Computed values

According to r2SCAN+rVV10, the band of the antisymmetric C-H stretch of CH3 bonded to N (2 modes per cell) at the reacting site after the step SiMe3* → SiMe2* + Me* (earlier: SiMe3(NMe2) dissociates at its bond to NMe2) on bare iridium (111) substrate (supercell cross-section 1.0 nm²) (remark: the product may have lower forms) has a ⟨d⟩ of the stretching bonds of 1.096 Å and a longitudinal Cartesian force constant between the bonded atoms of 29.0 eV/Å².
According to rev-vdW-DF2, the band of the bend of OH bonded to two Al (the 3rd highest in wavenumber of 3 such; 4 modes per cell) at the reacting site after the step O-H* + (O)2HfCl2* → (O)3HfCl* + HCl (earlier: HfCl4 binds at O-H and loses Cl as HCl, then the grafted group loses Cl as HCl to another O-H) on α-Al2O3(0001) (hydroxylated, bridging OH: 15.3 nm⁻²) (supercell cross-section 1.4 nm²) (remark: such values missed their lab check in r2SCAN+rVV10; the product may have lower forms; less sure, as it couples to atoms that were held) has an intensity-weighted mean harmonic frequency of 751 cm-1.
At the harmonic transition-state theory on optB88-vdW//rev-vdW-DF2 level, the fragmentation of surface-bound Nb(CH3)3Cl2 into Nb(CH3)2Cl2 and CH3 adsorbates on Si-terminated NbSi2(10-12) after preadsorption of 9.8 × 10¹⁴ H atoms/cm² (cell cross-section 1.53 nm^2) (remark: the same calculation in rev-vdW-DF2 missed its lab check on clean surfaces' barriers; the layer rearranges into a higher form than its reference, and a lower one may exist; may be too fast, as any rise to the separated fragments isn't counted) shows a log10 of the forward rate constant in s⁻¹ at 200 °C of 11.3, a log10 of the forward rate constant in s⁻¹ at 300 °C of 11.7, a log10 of the forward rate constant in s⁻¹ at 400 °C of 11.9 and a log10 of the probability of reaction per impinging gas molecule at 300 °C, provided the layer does not block it of -2.2.
At the r2SCAN+rVV10 level, the reaction Ge-O + CH3OH → Ge-OCH3 + H-O of one molecule with one Ge-O bond in a-GeO2 (at the saddle point for breaking a typical 1.76 Å bond between the Ge under attack (4 O neighbors) and the leaving O (2 Ge neighbors, bond angle 126°)) (remark: a learned potential made the glass; the attacked bond doesn't fully break) shows a QTAIM charge of the attacked Ge center of 2.50 e, a net Bader charge on the departing O of -1.24 e, a Bader charge of the molecule-derived O of -1.21 e and a Bader charge of the transferred hydrogen of 0.64 e.
According to HSE, a Si dangling bond (backed by two O and one Si) with added OH near the interface of SiO2 on Si(111) (z = 1.4 Å into amorphous SiO2, with z = 0 at interface 1) (remark: one site in one model; the site was built around H, so may be tight; a lower structure may be missing; not checked against measurements) has an OH binding energy (positive = bound) vs. the free radical, charge state 0 before and after of 5.68 eV, a ΔEb (positive if bound) relative to a free OH radical for EF = E_VBM(Si) of 5.04 eV, an OH binding energy vs. the free radical, positive when bound, EF at Si mid-gap of 5.60 eV and an energy released on binding a free OH radical, Fermi level at the conduction band minimum of Si of 5.68 eV.
At the r²SCAN level, Li-Ti co-doped wurtzite GaN with 8.33% Li and 16.7% Ti on the cation sites (cell and ions relaxed to zero stress, one Ga36Ti8Li4N48 SQS cell, single ferroelectric domain) (remark: not checked against measurements) shows a stiffness tensor element c11 of 299 GPa, a stiffness tensor element c12 of 124 GPa, a stiffness tensor element c13 of 100 GPa, a stiffness tensor element c33 of 299 GPa and a stiffness tensor element c44 of 81 GPa.
At the HSE06 ΔSCF on r2SCAN+rVV10 geometries level, an F atom (bonded to Mo; F-Mo 1.83 Å; one of 2 alike) of intact adsorbed MoF6 on bare anatase TiO2(101) (coverage 0.86 per nm²) (remark: its lab check passed, but had no case like this; at best metastable, as a reacted form is lower) shows an EB(F 1s) (adsorbate-free surface E_vac = 0, calibrated to one experimental line) of 690.82 eV.
According to r2SCAN on HSE06 geometries, the complex formed by a substitutional Au impurity and an interstitial Fe atom in diamond cubic silicon in Fd-3m, no. 227 (charge +1, spin 1, about Cs symmetry, nucleus: Si with 4 Si at 2.34 to 2.36 Å, 5.93 Å from the atom with the most spin) (remark: may be spin-contaminated) has a local spin population from Voronoi analysis of -0.026 electrons.
According to HISS, C on Hf's site near the interface of monoclinic HfO2(001) on amorphous SiO2 (distance from interface 2 into m-HfO2: 0.4 Å, site bonded to 7 oxygen atoms) (remark: one site in one model; includes a wider rearrangement of the stack; the same calculation in HSE06 missed its lab check) has a Hubbard U of the defect level, U_eff, with q = 0 as the middle charge state of 4.63 eV.
According to r²SCAN, V substituting for Zr in amorphous Cu50Zr50 (average over sites) (remark: not checked against measurements; a learned potential made the glass; only 1 site gave a value) has an E_sub (vs. bulk V and bulk Zr) of 0.51 eV.
At the binary-encounter-Bethe (BEB) theory on Hartree-Fock orbitals with an ωB97M-V threshold level, gaseous SiH3Ph (name: phenylsilane) (remark: this method missed its lab check) shows a maximum total electron ionization cross section σ_max of 16.5 Å².
At the r2SCAN+rVV10 level, an N atom (in a molecule with no bond to the surface; bonded to B and 2 C; accepting an H bond from O; one of 3 alike) of intact adsorbed B(NMe2)3 on low-cristobalite SiO2 (101) facet terminated by single silanols at 4.9/nm² (surface concentration Γ = 0.61 nm⁻²) shows a d(N–B) of 1.45 Å, a d(N–C) of 1.46 Å, an acceptor···H separation in the H bond accepted from O–H of 2.07 Å and a height h above the top non-H atom of the adsorbate-free slab of 2.4 Å.
According to a mean-field microkinetic model on RPBE//rev-vdW-DF2 (worse than guessing on published processes), thermal ALD of platinum films on Pt(111) from PtF6, with N2H4 as the second reactant (doses: 10 Pa for 2 s then 100 Pa for 10 s, with 5 s purges) (remark: this model missed its lab check; no growth of Pt; that may be false, as this functional puts deposition too far uphill) has a net areal density of Pt atoms added per cycle at 100 °C of -0.013 atoms/nm².
According to transition-state theory with Eckart tunneling on ωB97M-V//ωB97X-D3(BJ), the gas-phase Hhfac-elimination reaction Ir(hfac)(CO)2 + N2H4 → Ir(NH2NH)(CO)2 + Hhfac (Hhfac: hexafluoroacetylacetone (enol), hfac: hexafluoroacetylacetonate) (remark: this method missed its lab check on rates) has a log10 of the fraction of collisions leading to reaction at 100 °C (high-pressure limit) of -12.2, a log10 of the fraction of collisions leading to reaction at 200 °C (high-pressure limit) of -10.9, a log10 of the fraction of collisions leading to reaction at 300 °C (high-pressure limit) of -10.0 and a log10 of the fraction of collisions leading to reaction at 400 °C (high-pressure limit) of -9.3.
At the rev-vdW-DF2 level, a PtSSe/ZrS2 van der Waals bilayer midway between AbC AbC and AbC BcA stacking, upper PtSSe layer with Se facing ZrS2, S facing vacuum and Pt in between (stacking listed bottom to top, anions in uppercase, layers strained to a common in-plane lattice constant) (remark: not checked against measurements; sensitive to the choice of valence shells) shows a total energy relative to the AbC AbC-stacked bilayer of 30.04 meV per unit cell and a vertical distance between the nearest atomic planes of adjacent layers of 3.091 Å.
At the PBEsol (partly with r2SCAN force constants) + T-matrix level, an interstitial Co atom in 3C-silicon carbide in F-43m, no. 216 (q = -1) (remark: not checked against measurements; the defect's scattering is probably a little low; a charged defect's resonance can depend on the cell's size) shows a lowest-lying phonon scattering resonance frequency, phase-shift derived, sharp or broad of 5.7 THz.
At the r²SCAN level, Sn-site Bi in rutile stannic oxide (total spin moment of 0 μB in the +1 charge state and 1 μB in the 0 charge state) (remark: this method missed its lab check) shows an E(+1/0) - E_VBM of 1.49 eV and a donor ionization energy (+1/0) of 0.29 eV.
At the GGA-PBEsol level, (La, Sc) co-substituted perovskite BaTiO3 (2 La on Ba sites and 2 Sc on Ti sites per 8 formula units) (unstressed Cm phase, single quasi-random configuration, pseudocubic frame with a ≤ b ≤ c) (remark: not checked against measurements) shows a lattice parameter a of 4.000 Å, a b lattice parameter of 4.000 Å, a c of 4.001 Å, a formula-unit volume of 64.00 Å³, a mean interoctahedral B–X–B bond angle of 171.3 degrees and a maximum lattice angle deviation from 90° of 0.3 degrees.
At the HSE06-D3(BJ)//r2SCAN+rVV10 level, the etch step (*Ge)GeF3 → *GeF + GeF2(g) (GeF2 leaving; once the site has reacted with 2 HF) on hydrogen-terminated germanium (111) with one Ge-H bond per top-layer atom (supercell cross-section 1.25 nm²) (remark: r2SCAN+rVV10 missed its lab check on barriers) shows a kinetic barrier of 1.20 eV and a ΔE_overall (maximum of later-state minus earlier-state energy, incl. desorption) of 1.20 eV.
At the rev-vdW-DF2//r2SCAN+rVV10 level, the reaction O-H* + AlEt3 → O-AlEt2* + C2H6 (first ligand exchange) on a-InGaZnO4 slab with a surface OH concentration of 6.9 per nm² (slab area 1.16 nm² per cell) (remark: r2SCAN+rVV10 missed its lab check on barriers; one patch of a glass that a learned potential made) shows an E_act (adsorbed reactants → TS) of 0.35 eV, a transition-state energy relative to the separated reactants of -1.44 eV and a back-reaction barrier from the surface-bound products of 1.95 eV.
At the dielectric-dependent r2SCAN hybrid on r2SCAN geometries level, In_B substitutional defect at a 30° Shockley partial with As core in boron arsenide (BAs) in F-43m, no. 216 (Burgers vector 1/6⟨112⟩, line along ⟨110⟩, glide plane (111), core structure: glide set, with its core atoms paired along the line, one defect per 13.5 Å of line) (remark: the same calculation in r2SCAN missed its lab check in Si) shows a dislocation binding energy of the defect with charge 0, positive if attractive of 1.29 eV.
At the HSE level, the complex formed by a substitutional N impurity and a substitutional N impurity in carbon (C) in Fd-3m, no. 227 (charge +1, spin 1/2, about D3d symmetry, nucleus: C with 4 C at 1.54 Å, 4.36 Å from the atom with the most spin, mean of 6 alike) shows an A_iso(¹³C) of 0.46 MHz, a b(¹³C) (where A∥ = a + 2b) of 0.20 MHz and a local spin population from Voronoi analysis of 0.000 electrons.
According to rev-vdW-DF2, an ordered monolayer of the sulfonic acid C4H10O3S (R-SO3H → RSO3* + ½ H2, R = butyl) on bare Au(111) (3.92 molecules per nm², 2 per cell) (remark: this kind of calculation missed its lab check; such changes were mostly too negative; without the herringbone reconstruction) has a work function change upon coating of -0.30 eV.
At the r2SCAN+rVV10//rev-vdW-DF2 level, atomic H adsorbed on Mo(321) precovered with 16.2 B per nm² (1.11 nm² cell) (remark: the same calculation in rev-vdW-DF2 missed its lab check on clean surfaces; the search may have missed a lower arrangement of the layer) shows a reaction energy of formation from gaseous H2 of -0.72 eV and a change in adsorbate binding energy from the clean surface (positive = weakened, negative = strengthened) of 0.17 eV.
At the HSE level, N_O+F near the a-SiO2/a-InGaZnO4 interface (model 2) (z = 3.5 Å into amorphous InGaZnO4, with z = 0 at interface 1) (remark: one site in one model; shallow levels aren't counted; includes a wider rearrangement of the stack; its depth differs with its charge) shows a lowest-formation-energy charge state with the Fermi level at the valence band edge of amorphous InGaZnO4 of 6 e.
According to LAK on r2SCAN geometries, a Ga atom (bonded to 4 O; 3.96 Å from the defect) at interstitial H (charge -1; as a hydroxyl; nearest metals Ga at 2.5 Å, Ga at 2.6 Å, In at 2.8 Å, Ga at 2.8 Å and Ga at 3.6 Å) in amorphous InGaZnO_x (In/Ga/Zn molar ratio 1/4/1) (remark: such values missed their lab check; a learned potential made the glass; metals trap two of the electrons, and in HSE06 such forms are almost never as stable as charge +1) has a C_Q(⁷¹Ga) of -16.3 MHz.
According to r2SCAN+rVV10, the Ni monomer at an A step (square microfacet) on Mg(0001) (remark: the adatom is metastable, as it's lower once it enters or rearranges the surface) has a d(Mg)_min at the bottom of the step of 2.42 Å and a magnitude of the Hirshfeld-partitioned spin moment at the step foot of 0.00 μB.
At the r²SCAN level, the complex formed by B-site Be and B-site Mg in c-boron nitride (ground-state configuration in each charge state) (remark: the pair may not be bound; not checked against measurements) shows a V_rel (q = -2, EF = VBM) of 13.4 Å³, a relaxation volume (charge state -2, electron reservoir at the CBM) of 12.3 Å³, a minimum dE_f/dε over defect orientations for biaxial tensile strain in the (001) plane, q = -2, EF at the VBM of -531 meV/%, a biaxial strain coefficient of the defect formation energy ((001) plane, tensile positive), highest value over all orientations, charge state -2, Fermi energy at the valence-band edge of -480 meV/%, a dE_f/dε for uniaxial stress ∥ [110] (ε > 0 in tension, q = -2, EF = E_VBM, min. over orientations) of -276 meV/% and a formation energy change per unit tensile strain under [110] uniaxial stress, highest value over orientations, q = -2, EF at the valence band maximum of -220 meV/%.
According to r²SCAN, interstitial H near the interface of Si3N4 on the polar faces of GaN (2.3 Å inside GaN from interface 1, where its (0001) Ga face meets Si3N4, bonds to 1 N in charge state +1 and to 2 Ga in charge state -1) (remark: one site in one model; shallow levels aren't counted) has an equilibrium trap charge state with the Fermi level at Ev of GaN of 1 e and a stable defect charge state at EF = EC of GaN of -1 e.
At the r²SCAN level, the complex formed by O-site C and Ga-site Ca in β-gallium(III) oxide in C2/m, no. 12 (ground-state configuration in each charge state) (remark: the pair may not be bound; the supercell may bias an open shell's anisotropy; not checked against measurements) shows a lowest diagonal component of the elastic dipole tensor in its principal axes, for charge state -2 and a Fermi level at the valence band edge (positive if it swells the crystal) of 22.0 eV, a middle eigenvalue of the elastic dipole tensor, charge state -2, EF at the valence band maximum (positive for lattice expansion) of 25.6 eV and a largest principal value of the elastic dipole tensor in charge state -2 with the Fermi level at the VBM (positive for lattice expansion) of 26.9 eV.
According to ωB97M-V//r2SCAN+rVV10, MoF6 on the clean bixbyite In2O3(111) surface (coverage 0.56 × 10¹⁴ cm⁻², molecular state) (remark: not checked against measurements; partly dissociated, with a bond stretched by over 18%; at best metastable, as a reacted form is lower in r2SCAN+rVV10; a bond of the surface opens) has an E_slab+ads − E_slab − E_ads,free of -2.21 eV.
At the harmonic transition-state theory on r2SCAN+rVV10//rev-vdW-DF2 level, the elementary step AlClF* → AlCl* + F* at the Al/Ru-terminated (110) surface of RuAl (remark: the same calculation in rev-vdW-DF2 missed its lab check on barriers; the slab's lower magnetic state isn't used) shows a log10 of the forward rate constant in s⁻¹ at 200 °C of 6.4, a log10 of the forward rate constant in s⁻¹ at 300 °C of 7.5, a log10 of the forward rate constant in s⁻¹ at 400 °C of 8.3 and a 300 °C reverse rate constant per site at unit coverages, log10(k/s⁻¹) of 12.9.